Formula  Symmetry  Case  Theory  Remark  Result  experiment
TiSi  Cmmm  Nb_Ti defect, 12.5% Nb doping  DFT-PBEsol  -  electronic density of states near the Fermi level (within about 0.4 eV) 0.596 states/eV per atom  -
Ca2HfGeO6  Fm-3m  -  MACE-MPA-0 (machine-learned potential)  -  ν_VRH 0.332; longitudinal wave velocity of the polycrystalline aggregate 6.649 km s⁻¹; polycrystalline transverse sound velocity 3.338 km s⁻¹; Debye temperature ΘD from the average sound velocity 484.7 K  -
TiO2  Pnma  (001) surface, 18.0 Å film  CHGNet 0.3.0 (machine-learned potential)  -  surface energy γ 0.69 J m-2  TiO2 (rutile, P42/mnm): mean surface energy = 2.2 J/m² (anhydrous surface)
ScInAl2O6  P-3m1  Ge_Al defect, 1 of 6 replaced  DFT (LDA)  doubtful: it includes the strain energy of another functional's geometry  substitution energy E_sub 5.53 eV  -
MgAg6Cl8  Fm-3m  neutral Cl interstitial, 30-atom cell, from the pure elements  r2SCAN+D4  doubtful: it includes the strain energy of another functional's geometry  ΔEf 1.13 eV  -
ThPb  R-3m  -  DFT-PBEsol  -  electronic density of states near the Fermi level (within about 0.2 eV) 0.836 states/eV per atom; mean carrier speed at the Fermi energy 4.817 10⁵ m/s  -
Y2InGaAl2N6  P1  In_Y[0] defect (site 1 of 2), 36-atom host supercell  HSEsol  -  calculated widest DOS gap near the Fermi level EF 2.982 eV; calculated energy gap between occupied and unoccupied states 2.982 eV  -
Pt2GeSi  Pmc21  (110) surface, film 9.3 angstroms in thickness  PET-MAD-S 1.6 (machine-learned potential)  -  surface energy γ 1.08 J m-2  -